Computed values

clean anatase TiO₂(101) surface, surface Ti atom (bonded to 5 O, and to Cl of the adsorbate; 0.8 Å below the adsorbate-free surface's top heavy atom; one of 2 alike) beside reacted SiCl4 (split into Cl3Si (on O and Ti) and Cl (on Ti)), coverage 0.86 per nm²; r²SCAN ΔSCF on r²SCAN+rVV10 geometries (remark: its lab check passed, but had no case like this; other products may be lower; less sure for a transition metal in a compound); Ti 2p3/2 relative binding energy (substrate line set to zero) -0.18 eV; ΔBE_initial(Ti 2p3/2) vs. substrate peak -0.37 eV; ΔBE_final(Ti 2p3/2) vs. substrate peak 0.19 eV
bare TiSi₂ (001) substrate (C54 phase), surface Ti atom (bonded to 8 Si, and to Cl and Al of the adsorbate; 0.1 Å above the adsorbate-free surface's top heavy atom) beside reacted AlMeCl2 (inserted into a surface bond), coverage 0.64 per nm²; PBEsol ΔSCF on r²SCAN+rVV10 geometries (remark: its lab check passed, but had no case like this; the thin slab distorts; the surface is metastable, as it has a lower form; other products may be lower); Ti 2p3/2 relative binding energy (substrate line set to zero) 0.74 eV